Compound  Case  Theory  Remark  Shift of the vacuum level from the unmodified surface, relative to the potential deep in the slab [eV]
rearranged form of bare β-Si3N4(0001), after replacing 2 N by 3 O at 2.7 places per nm²  1.50 nm² supercell  r2SCAN+rVV10  a rebuilt layer, which a real surface needn't reach  0.21
monolayer MoS2, after replacing 2.9 S per nm² by O  1.40 nm² cell  HSE06//r2SCAN+rVV10  -  0.33